DFT results

crystal; space group; method; bulk modulus K [GPa]
intermetallic MgWIr2; Fm-3m; r2SCAN; 244
palladium copper antimonide (Pd4Cu5Sb); P-1; r2SCAN; 160
Ca4GdSe5; I4/mmm; r2SCAN; 57
molybdenum manganese boride (Mo3Mn3B4); Amm2; r2SCAN; 250
L21 InTiNi2; -; r2SCAN; 164
beryllium aluminum sulfide (BeAl2S4); I-42m; r2SCAN; 62
calcium gallium silicide (Ca3Ga2Si2); Immm; r2SCAN; 55
magnesium vanadium oxide (MgVO3); Cmcm; r2SCAN; 120
intermetallic HfCoAl2; Cmcm; r2SCAN; 148
rubidium copper tantalum telluride (Rb2CuTaTe4); Fddd; r2SCAN+rVV10; 19
scandium niobium carbide (ScNb3C4); Pm-3m; r2SCAN; 280
Al2Si4O10(O2); P-1; r2SCAN+rVV10; 56